Calculated properties

The initial uptake of RuO4 after the inhibitor N,N-dimethylaniline (100 Pa; a layer with a one-molecule gap in each cell wherever it stays) on bare Ru(0001) versus amorphous SiO2 with 4.1 OH per nm² (precursor at 10 Pa) was studied in transition-state theory on r2SCAN+rVV10 (no better than guessing on published processes) (remark: this method missed its lab check on sticking probabilities; first steps on ideal surfaces, not a film's selectivity; one patch of a glass that a learned potential made; the limits are for a further step that takes 1 s or no time; the slab has a lower form; this approach missed its lab check on selectivity; uptake on Ru(0001) may be too high), where its lower limit of log10 of the uptake rate on Ru(0001) over that on SiO2 (150 °C) equals 11.3, its lower limit of log10 of the uptake rate on Ru(0001) over that on SiO2 (250 °C) equals 10.0, its lower limit of log10 of the uptake rate on Ru(0001) over that on SiO2 (350 °C) equals 9.1, its upper limit of log10 of the uptake rate on Ru(0001) over that on SiO2 (150 °C) equals 23.4, its upper limit of log10 of the uptake rate on Ru(0001) over that on SiO2 (250 °C) equals 22.0 and its upper limit of log10 of the uptake rate on Ru(0001) over that on SiO2 (350 °C) equals 21.1.